PBE with independent particles and HSE06's gap predicts that PrLuO₃ in #63 (gap: HSE06, wavelength: 589, thickness: 500) has a high-frequency dielectric constant ε∞ in the independent-particle approximation of 4.46.
r²SCAN+rVV10 with independent particles and HSE06's gap predicts that Cs₂Li₂HfTe₄ in #21 (gap: HSE06, wavelength: 589, thickness: 500) has a high-frequency dielectric constant ε∞ in the independent-particle approximation of 4.96.